DFT results

When Zr2TiInC (zirconium titanium indium carbide) (space group P4/mmm, no. 123) is calculated with r2SCAN, the average volume per atom is 17.9 Å³ per atom.
We ran r2SCAN on Ca2CuP (calcium copper phosphide) (space group Amm2, no. 38) and found that its average volume per atom is 22.3 Å³ per atom.